CaH<sub>4</sub>P<sub>2</sub>O<sub>8</sub> (P-1, no. 2) by r2SCAN meta-GGA => G 29 GPa, Young's modulus 73 GPa